Relaxed structures from a DFT study of the step GeH4(g) → GeH3* + H* (at the two atoms of one dimer (bare Ge and bare Ge)) on clean Ge(001)-2×1

They can include metastable forms, forms that only their symmetry keeps from distorting, and reference structures, such as a clean host or a free molecule. Many lattices were held, and may come from another functional. Learned potentials proposed many of the starting structures, and made any amorphous part.

A slab (113 Ge and 36 H atoms), relaxed in r2SCAN+rVV10 with the first 64 atoms held:
149
Lattice="16.001 0 0 0 16.001 0 0 0 23" pbc="T T F"
H 2 0.829 4.75
H 6 0.829 4.75
H 10.001 0.829 4.75
H 14.001 0.829 4.75
H 2 3.171 4.75
H 6 3.171 4.75
H 10.001 3.171 4.75
H 14.001 3.171 4.75
H 2 4.829 4.75
H 6 4.829 4.75
H 10.001 4.829 4.75
H 14.001 4.829 4.75
H 2 7.171 4.75
H 6 7.171 4.75
H 10.001 7.171 4.75
H 14.001 7.171 4.75
H 2 8.83 4.75
H 6 8.83 4.75
H 10.001 8.83 4.75
H 14.001 8.83 4.75
H 2 11.172 4.75
H 6 11.172 4.75
H 10.001 11.172 4.75
H 14.001 11.172 4.75
H 2 12.83 4.75
H 6 12.83 4.75
H 10.001 12.83 4.75
H 14.001 12.83 4.75
H 2 15.172 4.75
H 6 15.172 4.75
H 10.001 15.172 4.75
H 14.001 15.172 4.75
Ge 2 2 5.75
Ge 6 2 5.75
Ge 10.001 2 5.75
Ge 14.001 2 5.75
Ge 2 6 5.75
Ge 6 6 5.75
Ge 10.001 6 5.75
Ge 14.001 6 5.75
Ge 2 10.001 5.75
Ge 6 10.001 5.75
Ge 10.001 10.001 5.75
Ge 14.001 10.001 5.75
Ge 2 14.001 5.75
Ge 6 14.001 5.75
Ge 10.001 14.001 5.75
Ge 14.001 14.001 5.75
Ge 0 2 7.164
Ge 4 2 7.164
Ge 8.001 2 7.164
Ge 12.001 2 7.164
Ge 0 6 7.164
Ge 4 6 7.164
Ge 8.001 6 7.164
Ge 12.001 6 7.164
Ge 0 10.001 7.164
Ge 4 10.001 7.164
Ge 8.001 10.001 7.164
Ge 12.001 10.001 7.164
Ge 0 14.001 7.164
Ge 4 14.001 7.164
Ge 8.001 14.001 7.164
Ge 12.001 14.001 7.164
Ge 4.065 0 8.58
Ge 7.99 0 8.583
Ge 12.061 0 8.581
Ge 15.988 0 8.582
Ge 4.017 4 8.582
Ge 7.94 3.999 8.579
Ge 12.014 3.996 8.576
Ge 15.942 4 8.578
Ge 4.065 8 8.582
Ge 7.979 8.001 8.576
Ge 12.052 8 8.575
Ge 15.99 8.001 8.58
Ge 4.017 12 8.582
Ge 7.94 12.003 8.579
Ge 12.014 12.004 8.575
Ge 15.942 12.002 8.578
Ge 2.033 0.001 9.906
Ge 10.034 0.001 9.916
Ge 1.97 4.001 9.907
Ge 9.975 3.997 9.901
Ge 2.033 8.002 9.91
Ge 10.02 8.001 9.899
Ge 1.97 12.001 9.906
Ge 9.975 12.002 9.9
Ge 6.032 0 10.093
Ge 14.028 0 10.092
Ge 5.974 4.007 10.095
Ge 13.972 3.993 10.082
Ge 6.029 8 10.098
Ge 14.021 8.001 10.077
Ge 5.974 11.995 10.095
Ge 13.971 12.008 10.082
Ge 2 2.001 11.302
Ge 9.995 2.004 11.309
Ge 1.998 6 11.304
Ge 9.956 5.993 11.271
Ge 1.999 10.003 11.305
Ge 9.955 10.007 11.272
Ge 2 14.001 11.3
Ge 9.994 13.996 11.305
Ge 14.013 5.999 11.536
Ge 14.012 10.002 11.537
Ge 5.998 2.002 11.556
Ge 14 2 11.559
Ge 6.015 6 11.57
Ge 6.015 10.001 11.569
Ge 5.999 14 11.557
Ge 14.001 14 11.56
Ge 11.896 6.033 12.822
Ge 11.895 9.97 12.824
Ge 3.914 1.872 12.902
Ge 11.914 1.862 12.909
Ge 0.085 2.13 12.901
Ge 8.078 2.132 12.91
Ge 0.082 5.867 12.906
Ge 8.119 5.908 12.889
Ge 3.918 6.133 12.9
Ge 3.92 9.871 12.901
Ge 0.082 10.132 12.906
Ge 8.117 10.091 12.89
Ge 0.087 13.869 12.901
Ge 8.08 13.868 12.907
Ge 3.913 14.132 12.901
Ge 11.913 14.141 12.906
Ge 0.989 -0.001 13.69
Ge 8.983 -0.001 13.694
Ge 3.012 4.004 13.692
Ge 10.957 3.96 13.711
Ge 0.984 7.999 13.692
Ge 3.013 11.999 13.692
Ge 10.955 12.044 13.71
Ge 8.68 7.999 14.058
Ge 11.183 8.001 14.115
Ge 3.381 0.001 14.525
Ge 11.379 0 14.528
Ge 0.615 3.997 14.528
Ge 8.572 4.023 14.517
Ge 3.377 8.002 14.523
Ge 0.616 12.002 14.528
Ge 8.571 11.977 14.516
H 8.223 7.998 15.533
Ge 12.182 8.001 16.328
H 13.178 9.157 16.451
H 12.926 6.684 16.562
H 11.105 8.16 17.402

A slab (113 Ge and 36 H atoms), relaxed in rev-vdW-DF2 with the first 64 atoms held:
149
Lattice="16.001 0 0 0 16.001 0 0 0 23" pbc="T T F"
H 2 0.829 4.75
H 6 0.829 4.75
H 10.001 0.829 4.75
H 14.001 0.829 4.75
H 2 3.171 4.75
H 6 3.171 4.75
H 10.001 3.171 4.75
H 14.001 3.171 4.75
H 2 4.829 4.75
H 6 4.829 4.75
H 10.001 4.829 4.75
H 14.001 4.829 4.75
H 2 7.171 4.75
H 6 7.171 4.75
H 10.001 7.171 4.75
H 14.001 7.171 4.75
H 2 8.83 4.75
H 6 8.83 4.75
H 10.001 8.83 4.75
H 14.001 8.83 4.75
H 2 11.172 4.75
H 6 11.172 4.75
H 10.001 11.172 4.75
H 14.001 11.172 4.75
H 2 12.83 4.75
H 6 12.83 4.75
H 10.001 12.83 4.75
H 14.001 12.83 4.75
H 2 15.172 4.75
H 6 15.172 4.75
H 10.001 15.172 4.75
H 14.001 15.172 4.75
Ge 2 2 5.75
Ge 6 2 5.75
Ge 10.001 2 5.75
Ge 14.001 2 5.75
Ge 2 6 5.75
Ge 6 6 5.75
Ge 10.001 6 5.75
Ge 14.001 6 5.75
Ge 2 10.001 5.75
Ge 6 10.001 5.75
Ge 10.001 10.001 5.75
Ge 14.001 10.001 5.75
Ge 2 14.001 5.75
Ge 6 14.001 5.75
Ge 10.001 14.001 5.75
Ge 14.001 14.001 5.75
Ge 0 2 7.164
Ge 4 2 7.164
Ge 8.001 2 7.164
Ge 12.001 2 7.164
Ge 0 6 7.164
Ge 4 6 7.164
Ge 8.001 6 7.164
Ge 12.001 6 7.164
Ge 0 10.001 7.164
Ge 4 10.001 7.164
Ge 8.001 10.001 7.164
Ge 12.001 10.001 7.164
Ge 0 14.001 7.164
Ge 4 14.001 7.164
Ge 8.001 14.001 7.164
Ge 12.001 14.001 7.164
Ge 4.068 0 8.629
Ge 7.995 0.001 8.624
Ge 12.064 0 8.632
Ge 15.991 0.001 8.622
Ge 4.014 4 8.622
Ge 7.933 3.998 8.625
Ge 12.011 3.996 8.615
Ge 15.944 3.999 8.625
Ge 4.07 8 8.632
Ge 7.982 8.001 8.618
Ge 12.049 8 8.623
Ge 15.997 8.001 8.621
Ge 4.014 11.999 8.622
Ge 7.933 12.004 8.625
Ge 12.012 12.004 8.614
Ge 15.943 12.002 8.626
Ge 2.029 0.002 10
Ge 10.032 0.001 10.013
Ge 1.976 4 10.001
Ge 9.975 3.995 9.986
Ge 2.031 8.002 10.005
Ge 10.016 8.002 9.997
Ge 1.976 11.999 10.002
Ge 9.976 12.005 9.984
Ge 14.028 8.002 10.148
Ge 6.04 0 10.168
Ge 14.037 0 10.171
Ge 5.964 4.009 10.171
Ge 13.966 3.994 10.154
Ge 6.037 8 10.178
Ge 5.965 11.993 10.172
Ge 13.965 12.01 10.156
Ge 1.999 2.001 11.447
Ge 1.997 6 11.447
Ge 9.955 5.985 11.405
Ge 9.953 10.018 11.407
Ge 1.999 14.001 11.441
Ge 9.994 13.992 11.444
Ge 9.992 2.009 11.451
Ge 1.998 10.002 11.453
Ge 14.022 6.001 11.642
Ge 14.019 10.002 11.643
Ge 5.996 2.003 11.665
Ge 14 2.004 11.669
Ge 6.015 5.999 11.686
Ge 6.015 10.002 11.684
Ge 5.997 13.999 11.667
Ge 14 13.999 11.673
Ge 11.911 6.034 12.979
Ge 11.909 9.974 12.983
Ge 3.928 1.846 13.072
Ge 11.927 1.84 13.075
Ge 0.07 2.155 13.072
Ge 8.061 2.159 13.079
Ge 0.07 5.839 13.076
Ge 8.108 5.88 13.059
Ge 3.93 6.159 13.069
Ge 3.933 9.843 13.072
Ge 8.105 10.12 13.061
Ge 0.068 10.155 13.079
Ge 0.073 13.84 13.069
Ge 8.066 13.841 13.074
Ge 3.924 14.157 13.068
Ge 11.923 14.17 13.072
Ge 8.993 0 13.872
Ge 3.004 4.004 13.875
Ge 10.946 3.955 13.911
Ge 0.991 7.997 13.881
Ge 3.003 11.998 13.874
Ge 10.944 12.054 13.912
Ge 0.996 15.998 13.873
Ge 8.656 7.999 14.234
Ge 11.176 8.003 14.295
Ge 3.416 0 14.778
Ge 11.415 0.003 14.779
Ge 0.58 3.995 14.784
Ge 8.522 4.026 14.779
Ge 3.414 8 14.78
Ge 0.58 12.002 14.784
Ge 8.52 11.977 14.779
H 8.203 7.997 15.729
Ge 12.234 7.997 16.501
H 13.251 9.155 16.602
H 12.984 6.665 16.722
H 11.181 8.165 17.615

A slab (113 Ge and 36 H atoms), relaxed in PBEsol with the first 64 atoms held:
149
Lattice="16.001 0 0 0 16.001 0 0 0 23" pbc="T T F"
H 2 0.829 4.75
H 6 0.829 4.75
H 10.001 0.829 4.75
H 14.001 0.829 4.75
H 2 3.171 4.75
H 6 3.171 4.75
H 10.001 3.171 4.75
H 14.001 3.171 4.75
H 2 4.829 4.75
H 6 4.829 4.75
H 10.001 4.829 4.75
H 14.001 4.829 4.75
H 2 7.171 4.75
H 6 7.171 4.75
H 10.001 7.171 4.75
H 14.001 7.171 4.75
H 2 8.83 4.75
H 6 8.83 4.75
H 10.001 8.83 4.75
H 14.001 8.83 4.75
H 2 11.172 4.75
H 6 11.172 4.75
H 10.001 11.172 4.75
H 14.001 11.172 4.75
H 2 12.83 4.75
H 6 12.83 4.75
H 10.001 12.83 4.75
H 14.001 12.83 4.75
H 2 15.172 4.75
H 6 15.172 4.75
H 10.001 15.172 4.75
H 14.001 15.172 4.75
Ge 2 2 5.75
Ge 6 2 5.75
Ge 10.001 2 5.75
Ge 14.001 2 5.75
Ge 2 6 5.75
Ge 6 6 5.75
Ge 10.001 6 5.75
Ge 14.001 6 5.75
Ge 2 10.001 5.75
Ge 6 10.001 5.75
Ge 10.001 10.001 5.75
Ge 14.001 10.001 5.75
Ge 2 14.001 5.75
Ge 6 14.001 5.75
Ge 10.001 14.001 5.75
Ge 14.001 14.001 5.75
Ge 0 2 7.164
Ge 4 2 7.164
Ge 8.001 2 7.164
Ge 12.001 2 7.164
Ge 0 6 7.164
Ge 4 6 7.164
Ge 8.001 6 7.164
Ge 12.001 6 7.164
Ge 0 10.001 7.164
Ge 4 10.001 7.164
Ge 8.001 10.001 7.164
Ge 12.001 10.001 7.164
Ge 0 14.001 7.164
Ge 4 14.001 7.164
Ge 8.001 14.001 7.164
Ge 12.001 14.001 7.164
Ge 4.067 0 8.595
Ge 7.992 0.001 8.593
Ge 12.066 0 8.597
Ge 15.988 0.001 8.594
Ge 4.017 4 8.594
Ge 7.936 3.999 8.594
Ge 12.011 3.997 8.588
Ge 15.939 3.999 8.592
Ge 4.07 8 8.597
Ge 7.981 8.001 8.588
Ge 12.053 8 8.591
Ge 15.993 8.001 8.591
Ge 4.017 12 8.594
Ge 7.936 12.003 8.594
Ge 12.012 12.003 8.587
Ge 15.939 12.002 8.592
Ge 2.032 0.002 9.933
Ge 10.034 0 9.944
Ge 1.971 4.001 9.933
Ge 9.973 3.999 9.931
Ge 2.034 8.003 9.936
Ge 10.02 8 9.931
Ge 1.972 12 9.933
Ge 9.974 11.998 9.929
Ge 6.036 0 10.114
Ge 14.033 0 10.118
Ge 5.97 4.009 10.12
Ge 13.967 3.993 10.105
Ge 6.034 8 10.123
Ge 14.027 8.001 10.099
Ge 5.97 11.992 10.12
Ge 13.966 12.01 10.105
Ge 1.999 2.001 11.348
Ge 1.999 6.001 11.348
Ge 9.958 5.993 11.321
Ge 9.958 10.006 11.323
Ge 1.999 14.002 11.344
Ge 9.994 13.994 11.348
Ge 9.993 2.004 11.355
Ge 2 10.003 11.351
Ge 5.998 2.002 11.586
Ge 14 2.002 11.592
Ge 6.019 6.001 11.609
Ge 14.018 5.999 11.569
Ge 6.02 10 11.606
Ge 14.017 10.003 11.568
Ge 5.998 14 11.587
Ge 14 14 11.595
Ge 8.118 5.896 12.949
Ge 11.905 6.035 12.876
Ge 3.922 6.151 12.948
Ge 3.925 9.852 12.949
Ge 11.905 9.967 12.879
Ge 3.916 14.15 12.949
Ge 11.918 1.841 12.959
Ge 3.918 1.855 12.951
Ge 0.081 2.147 12.953
Ge 8.073 2.147 12.959
Ge 0.083 5.85 12.956
Ge 0.081 10.15 12.956
Ge 8.117 10.102 12.95
Ge 0.084 13.851 12.951
Ge 8.076 13.85 12.954
Ge 11.914 14.162 12.955
Ge 1.005 -0.001 13.715
Ge 9.002 -0.001 13.717
Ge 2.996 4.004 13.714
Ge 10.934 3.95 13.739
Ge 1.002 8 13.718
Ge 2.997 11.998 13.714
Ge 10.933 12.053 13.738
Ge 8.681 7.998 14.113
Ge 11.178 8.001 14.179
Ge 3.384 0.002 14.6
Ge 11.382 0 14.608
Ge 0.616 3.996 14.605
Ge 8.562 4.02 14.597
Ge 3.382 8.002 14.599
Ge 0.617 12.003 14.605
Ge 8.561 11.98 14.597
H 8.236 7.997 15.602
Ge 12.153 7.996 16.406
H 13.173 9.139 16.535
H 12.872 6.661 16.66
H 11.061 8.183 17.47
